First-principles data

rutile titanium dioxide, under biaxial strain of +1.2% in the (001) plane by PBEsol => lattice parameter a 4.649 angstrom, lattice constant c 2.921 angstrom, calculated density 4.201 g/cc, ⟨d_NN⟩ 1.944 angstrom, shortest Ti nearest-neighbour distance 1.944 angstrom, largest Ti–ligand distance in the first coordination shell 2.005 angstrom; vs measured: unstrained TiO2 (rutile, P42/mnm): a = 4.58 Å, density 4.17 g/cm³ (given as specific gravity)
α-magnesium chloride [#166], under biaxial strain of +3% in the (0001) plane by GW (G₀W₀@PBE) => calculated E_gap 7.70 eV; vs measured: unstrained MgCl2 (R-3m): band gap 9.2 eV